Q: What does Boltzmann transport at a constant relaxation time (r²SCAN's bands fitted to HSE06's, with spin-orbit coupling) give for Be₂GeP₄Si (I4̄, #82) (temperature: 600, bands: hse06, doping: 21)?
A: The S (n-type, 10²¹ cm⁻³, 600 K, constant τ) is -75 μV/K, the m*_cond (n-type, n = 10²¹ cm⁻³, T = 600 K) is 0.62 m_e, the n-type Fermi surface complexity factor Nv*K* (10²¹ cm⁻³, 600 K) is 3.1, the doping-optimized n-type power factor at 600 K for a 10 fs scattering time is 22.9 μW/(cm K²), the doping-optimised n-type power factor along the most favourable axis at 600 K for a 10 fs scattering time is 28.1 μW/(cm K²) and the best-to-worst-axis S²σ ratio at 600 K, at the electron concentration that maximises the best-axis S²σ is 1.9.

Q: What does HSE06 give for dolomite-type B₂MgO₆Sn?
A: The computed Eg is 5.92 eV.

Q: What does r²SCAN give for MgPtSr (Pnma, #62)?
A: The net spin moment is 0.00 μB/atom.

Task: estimate the r²SCAN+rVV10 result for InY₂ (P6₃/mmc, #194) (remark: the magnetic order is undecided).
Answer: maximum local magnetic moment 0.33 μ_B, saturation magnetic polarisation Js 0.00 T, spin polarization ratio at the Fermi energy (absolute value) 0.00 % and ferromagnetic stabilization energy relative to the lowest competing magnetic order -2 meV per magnetic atom